Within r2SCAN+rVV10, a surface O atom (bonded to 2 Ti, and to O of the adsorbate; 0.1 Å above the adsorbate-free surface's top heavy atom) beside adsorbed atomic O on bare TiO<sub>2</sub> anatase (101) surface (0.86 nm⁻² coverage) is found to have an O-Ti bond length (min) of 2.01 angstrom, a longest O–Ti bond length of 2.02 angstrom and a d(O–O) to the adsorbate of 1.44 angstrom.